Calculated properties

diamond-cubic Ge (space group Fd-3m), C on Ge's site next to N on Ge's site, at the measured lattice, charge -3
functional: r2SCAN
remark: such values missed their lab check; one k-point can split like atoms by about 0.3 eV
Ge 2p XPS binding energy shift from the pristine host (initial-state approximation, one atom 3.9 Å away from the defect center): -0.63 eV
mean Ge 2p BE shift vs. defect-free bulk in the initial-state approximation (2 atoms 4.1 Å from the defect centre, lower-valued of 2 groups at this distance): -0.72 eV
initial-state Ge 2p core-level binding energy shift relative to the pristine crystal for an atom 4.1 Å from the defect center (higher value of 2 inequivalent site types at that distance): -0.57 eV
Ge 2p XPS binding energy shift from the pristine host (initial-state approximation, one atom 4.2 Å away from the defect center): -0.53 eV
initial-state Ge 2p ΔBE referenced to the defect-free host (1 atom, distance to defect center 4.4 Å, algebraic minimum over 2 nonequivalent sites at that distance): -0.73 eV
initial-state Ge 2p core-level binding energy shift relative to the pristine crystal, averaged over 2 atoms at 4.4 Å from the defect center (higher value of 2 inequivalent site types at that distance): -0.38 eV